First-principles data

Crystal	Case	Functional	Remark	Result
decomposition of surface-bound CH2CHCH to surface-bound CHCHCH and hydrogen adatom on Rh(211)	-	rev-vdW-DF2	this method missed its lab check	energy barrier for the surface reaction from the adsorbed initial state 0.45 eV
the reaction MoBr* → Mo* + Br* on Si-terminated tetragonal MoSi2(112) precovered with 7.3 Si per nm²	1.24 nm² cell	rev-vdW-DF2	this method missed its lab check on clean surfaces' barriers; the search may have missed a lower arrangement of the layer; only an estimate, as no saddle converged	energy barrier for the surface reaction from the adsorbed initial state 0.33 eV; transition-state destabilization relative to the clean surface, both energies referenced to the gas (positive = less stable) -0.58 eV
the reaction CN* → C* + N* on N-terminated ε-TaN(10-11)	-	r²SCAN+rVV10//rev-vdW-DF2	the same calculation in rev-vdW-DF2 missed its lab check	energy barrier for the surface reaction from the adsorbed initial state 2.27 eV
decomposition of surface-bound AlH3F to surface-bound AlH3 and fluorine adatom on Ru(0001)	-	optB88-vdW//rev-vdW-DF2	the same calculation in rev-vdW-DF2 missed its lab check	energy barrier for the surface reaction from the adsorbed initial state 1.97 eV
cleavage of hydrogen from surface-bound CHOH, with HCO and H both staying adsorbed, on Al3Ta(110) terminated by aluminum	-	optB88-vdW//rev-vdW-DF2	the same calculation in rev-vdW-DF2 missed its lab check	energy barrier for the surface reaction from the adsorbed initial state 0.93 eV
the reaction CH3CH2CH2* → CH3CHCH2* + H* on Al/Ni-terminated NiAl(110)	-	r²SCAN+rVV10//rev-vdW-DF2	the same calculation in rev-vdW-DF2 missed its lab check	energy barrier for the surface reaction from the adsorbed initial state 0.67 eV
MoO(NH3)* → Mo(NH3)* + O* on the Mo/N-terminated β-Mo2N(001) surface	-	r²SCAN+rVV10//rev-vdW-DF2	the same calculation in rev-vdW-DF2 missed its lab check	energy barrier for the surface reaction from the adsorbed initial state 1.23 eV
reaction Mo(N(CH3)2)4* → Mo(CH3NCH2)(N(CH3)2)3* + H* on Mo(110) precovered with 3.4 N(CH3)2 per nm²	1.75 nm² cell	r²SCAN+rVV10//rev-vdW-DF2	the same calculation in rev-vdW-DF2 missed its lab check on clean surfaces' barriers; the barrier may be too low, as DFT didn't follow the whole path	energy barrier for the surface reaction from the adsorbed initial state 0.27 eV; transition-state energy relative to the gas-phase reactant -1.00 eV; transition-state destabilization relative to the clean surface, both energies referenced to the gas (positive = less stable) 2.96 eV
reaction Al(EtCp)Cl* → AlCl* + (EtCp)* on Al/Ir-terminated IrAl(110)	-	r²SCAN+rVV10//rev-vdW-DF2	the same calculation in rev-vdW-DF2 missed its lab check	energy barrier for the surface reaction from the adsorbed initial state 0.37 eV
reaction Al(CH3)(Cp)* → Al(Cp)* + CH3* on Al-terminated θ-CuAl2(001)	-	optB88-vdW//rev-vdW-DF2	the same calculation in rev-vdW-DF2 missed its lab check; a bond is so stretched that an adsorbate may be little more than its pieces; the barrier may be far too high, as the path may not begin at the reactant's lowest pose; the path may not begin at the reactant's pose	energy barrier for the surface reaction from the adsorbed initial state 0.56 eV
the reaction CH3C(C)NC* → CH3CC* + CN* on Al/Co-terminated CoAl(110)	-	r²SCAN+rVV10//rev-vdW-DF2	the same calculation in rev-vdW-DF2 missed its lab check; the energy of spin polarization is rev-vdW-DF2's; the program warned about an electronic state; the slab's lower magnetic state isn't used	energy barrier for the surface reaction from the adsorbed initial state 0.59 eV
dissociation of adsorbed CH3C(CH2)C(CH2)CH2 into adsorbed CH2C(CH2)C(CH2)CH2 and adsorbed H on the Ru/Si-terminated (110) surface of CsCl-type RuSi	-	RPBE//rev-vdW-DF2	-	energy barrier for the surface reaction from the adsorbed initial state 0.93 eV
reaction cyclo[C(CH2CH3)CH2CH2CH2CH2]* → cyclo[C(CH2CH3)CH2CH2CH2CH]* + H* on Si-terminated NiSi2(111)	-	RPBE//rev-vdW-DF2	-	energy barrier for the surface reaction from the adsorbed initial state 1.46 eV
reaction Ti(CH3NCH2)(N(CH3)2)2(Cp)* → Ti(N(CH3)2)2(Cp)* + CH3NCH2* on Al-terminated Al3Ti(110)	-	RPBE//rev-vdW-DF2	-	energy barrier for the surface reaction from the adsorbed initial state 0.57 eV
reaction SiFI* → SiI* + F* on Si-terminated ZrSi2(021) (axes c < a < b)	-	rev-vdW-DF2	this method missed its lab check	energy barrier for the surface reaction from the adsorbed initial state 0.56 eV
reaction CH3NC(CH2)NCH2* → CH3NCCH2* + CH2N* on Si-terminated MnP-type RhSi(011) (axes b < a < c)	-	rev-vdW-DF2	this method missed its lab check	energy barrier for the surface reaction from the adsorbed initial state 0.84 eV
cleavage of fluorine from surface-bound SiF2N(CH3)2, with SiFN(CH3)2 and F both staying adsorbed, on CoSi2(111) terminated by silicon	-	rev-vdW-DF2	this method missed its lab check	energy barrier for the surface reaction from the adsorbed initial state 0.92 eV
decomposition of surface-bound CCCHCHO to surface-bound CHCHCC and oxygen adatom on Cu(111)	-	r²SCAN+rVV10//rev-vdW-DF2	the same calculation in rev-vdW-DF2 missed its lab check	energy barrier for the surface reaction from the adsorbed initial state 1.77 eV
CCHCH2CCCHC* → CHCCCH2CHC* + C* on Ir(111)	-	r²SCAN+rVV10//rev-vdW-DF2	the same calculation in rev-vdW-DF2 missed its lab check	energy barrier for the surface reaction from the adsorbed initial state 1.51 eV
the reaction CO* → C* + O* on Ni/Si-terminated NiSi(111) precovered with 13.0 Si per nm²	1.16 nm² cell	optB88-vdW//rev-vdW-DF2	the same calculation in rev-vdW-DF2 missed its lab check on clean surfaces' barriers; the surface itself rearranges	energy barrier for the surface reaction from the adsorbed initial state 0.51 eV; Ea,rev (from separately adsorbed products) 2.11 eV; transition-state energy relative to the gas-phase reactant 0.22 eV
the reaction CHOH* → COH* + H* on Si-terminated C49-TiSi2(021) (axes a < c < b)	-	RPBE//rev-vdW-DF2	-	energy barrier for the surface reaction from the adsorbed initial state 0.86 eV
cleavage of hydrogen from surface-bound SiHCl2, with SiCl2 and H both staying adsorbed, on NbSi2(10-12) terminated by silicon	-	RPBE//rev-vdW-DF2	-	energy barrier for the surface reaction from the adsorbed initial state 0.33 eV
the reaction CpH* → (Cp)* + H* on Sc/Si-terminated ScSi(010) (axes c < a < b)	-	rev-vdW-DF2	this method missed its lab check	energy barrier for the surface reaction from the adsorbed initial state 0.22 eV; transition-state energy relative to the gas-phase reactant -1.21 eV
the reaction TiH(NH)F* → TiH(NH)* + F* on N/Ti-terminated TiN(100)	-	RPBE//rev-vdW-DF2	-	energy barrier for the surface reaction from the adsorbed initial state 1.80 eV